DFT results

ωB97M-V//ωB97X-D3(BJ) predicts that the gas-phase reaction SiH$_{3}$N(CH$_{3}$)$_{2}$ + CH$_{3}$CH(CH$_{3}$)OH → SiH$_{3}$OCH(CH$_{3}$)$_{2}$ + HN(CH$_{3}$)$_{2}$ has an Eckart tunnelling correction κ for the highest-energy TS at 100 °C of 2.6, an Eckart tunnelling correction κ for the highest-energy TS at 200 °C of 1.8, an Eckart tunnelling correction κ for the highest-energy TS at 300 °C of 1.5 and an Eckart tunnelling correction κ for the highest-energy TS at 400 °C of 1.3.